aminated monoclinic HfO2(001), with 3.8 bridging NH2 and 3.8 bridging OH per nm², reaction O-H* + HfCl4 → O-HfCl3* + HCl at a full inhibitor layer of aniline (bound by aniline + NH2* → C6H6N* + NH3; 3.8 per nm²), 1.06 nm² cell by r²SCAN+rVV10 (remark: not checked against measurements; from a constrained structure, not a true saddle; the slab has a lower form; the true top may be higher) => transition-state energy referenced to the reactants at infinite separation 1.42 eV, E_a from the adsorbed state 2.29 eV, TS energy on the inhibited surface relative to that on the uninhibited surface, each at its best site 2.65 eV
a-SiO2 with a surface OH coverage of 4.1 per nm², reaction O-[C3H9Si]* + Mn(iPr-amd)2 → O-Mn(iPr-amd)* + [C3H9Si]iPr-amd (Mn(iPr-amd)2 = bis(N,N'-diisopropylacetamidinato)manganese) at a full inhibitor layer of (dimethylamino)trimethylsilane (bound by SiMe3(NMe2) + H* → SiC3H9* + C2H7N; 2.8 per nm²), 1.45 nm² cell by ωB97M-V//r²SCAN+rVV10 (remark: not checked against measurements; a higher saddle may lie on the way; an unconfirmed saddle; one patch of a glass that a learned potential made; the slab has a lower form) => transition-state energy referenced to the reactants at infinite separation 2.07 eV, E_a from the adsorbed state 3.14 eV
bare TiN(100), reaction Ru(EtCp)2 → C14H17Ru* + H* (by C-H scission, on the surface's metal atoms; Ru(EtCp)2 = bis(ethylcyclopentadienyl)ruthenium) at a full inhibitor layer of diethyl disulfide (bound by Et2S2 → 2 C2H5S*; 2.8 per nm²), 1.78 nm² cell by r²SCAN+rVV10 (remark: not checked against measurements; from a constrained structure, not a true saddle; its electronic state is in doubt) => transition-state energy referenced to the reactants at infinite separation 2.19 eV, E_a from the adsorbed state 2.85 eV, TS energy on the inhibited surface relative to that on the uninhibited surface, each at its best site 1.86 eV
bare Cu(111) surface, reaction Ru(tmm)(CO)3 → Ru(tmm)(CO)2* + CO* (Ru(tmm)(CO)3 = tricarbonyl(trimethylenemethane)ruthenium) at a full inhibitor layer of butyl(dimethylamino)dimethylsilane (bound by SiMe2(nBu)(NMe2) → SiC8H20N* + ½ H2; 1.3 per nm²), less one molecule per cell,, 1.48 nm² cell by r²SCAN+rVV10 (remark: not checked against measurements) => transition-state energy referenced to the reactants at infinite separation -0.78 eV, E_a from the adsorbed state 0.41 eV, TS energy on the inhibited surface relative to that on the uninhibited surface, each at its best site -0.15 eV, energy change of reaction from isolated reactants to adsorbed products -1.58 eV
bare Ru(0001) surface, reaction Si(OH)(OtBu)3 → C12H27O4Si* + H* (by O-H scission; Si(OH)(OtBu)3 = tris(tert-butoxy)(hydroxy)silane) at a full inhibitor layer of butanethiol (bound by BuSH → C4H9S* + ½ H2; 5.7 per nm²), less one molecule per cell,, 1.57 nm² cell by r²SCAN+rVV10 (remark: not checked against measurements; a structure isn't fully relaxed; a surface atom is drawn up, over an unknown barrier; from a constrained structure, not a true saddle; the inhibitors move aside, over an unknown barrier) => transition-state energy referenced to the reactants at infinite separation 5.53 eV, E_a from the adsorbed state 6.26 eV, TS energy on the inhibited surface relative to that on the uninhibited surface, each at its best site 6.84 eV
bare W(110), reaction [C4H9S]* + Ta(NMe2)5 → NMe2* + [C4H9S]Ta(NMe2)4 (Ta(NMe2)5 = pentakis(dimethylamido)tantalum) at a full inhibitor layer of butanethiol (bound by BuSH → C4H9S* + ½ H2; 6.1 per nm²), less one molecule per cell,, 1.48 nm² cell by rev-vdW-DF2//r²SCAN+rVV10 (remark: not checked against measurements; an inhibitor lifts off the surface, over an unknown barrier; from a constrained structure, not a true saddle; the reference layer relaxed to a lower form) => transition-state energy referenced to the reactants at infinite separation 8.17 eV, E_a from the adsorbed state 8.75 eV